{"compound": "a 6-atom Cu cluster on α-cristobalite SiO2(101) with 4.9 Cl per nm²", "system": "lowest form found, unreacted with the surface", "method": "rev-vdW-DF2", "remark": "the same calculation in r2SCAN+rVV10 missed its lab check; rests on an intact structure that is metastable against reacting with the surface", "ΔE of fission into supported clusters of size 4 and 2 [eV]": 1.90}
{"compound": "adsorbed niobium cluster of 6 atoms on single-layer MoS2", "system": "most stable structure located, not reacted with the substrate", "method": "HSE06+D3(BJ)//r²SCAN+rVV10", "remark": "the same calculation in r2SCAN+rVV10 missed its lab check; rests on an intact structure that is metastable against reacting with the surface", "ΔE of fission into supported clusters of size 4 and 2 [eV]": 3.27}
{"compound": "a 6-atom Mn cluster on monolayer WS2", "system": "lowest form found, unreacted with the surface", "method": "DFT-PBEsol", "remark": "the same calculation in r2SCAN+rVV10 missed its lab check; rests on an intact structure that is metastable against reacting with the surface", "ΔE of fission into supported clusters of size 4 and 2 [eV]": 2.75}